At the r²SCAN ΔSCF level, Cl substituting for O next to H in an interstitial position in cuprite Cu<sub>2</sub>O (charge -2, atom: Cu with 1 H at 1.76 Å, 1 O at 2.04 Å and 4 Cu at 2.45 to 2.64 Å, 1.4 Å from the defect) (remark: such values missed their lab check, which had only other elements) shows a core-level Cu 2p binding-energy shift (relative to the perfect crystal) of -0.96 eV, an initial-state part of the Cu 2p shift (relative to the perfect crystal) of -1.04 eV and a final-state (screening) part of the Cu 2p shift (relative to the perfect crystal) of 0.08 eV.